DFT results

Formula	Symmetry	System	Theory	Result
W4Mn	I4/m	(100) surface, 10.3 Å film	r2SCAN	electronic density of states near the Fermi level (within about 0.2 eV) 0.641 states/eV per atom; spin polarization near the Fermi level -0.50 %; max. atomic spin moment m_s 3.652 μB
(100) AsLaPdRhSb surface	P4/nmm	13.4 Å thin film	PBEsol	electronic density of states near the Fermi level (within about 0.2 eV) 0.540 states/eV per atom
C₂InPTi₄	P6̄m2	-	PBEsol	electronic density of states near the Fermi level (within about 0.2 eV) 0.510 states/eV per atom; shear modulus (VRH average) 109.2 GPa; E_Hill 266.7 GPa; elastic constant C11 297.6 GPa; elastic constant C12 87.58 GPa; elastic constant C13 92.43 GPa
(001) CrNi₄ surface	I4/m	3.4 Å thin film	r2SCAN+SOC	electronic density of states near the Fermi level (within about 0.2 eV) 1.364 states/eV per atom; max. atomic spin moment m_s 3.842 μB; maximum absolute site-resolved orbital moment m_orb 0.060 μB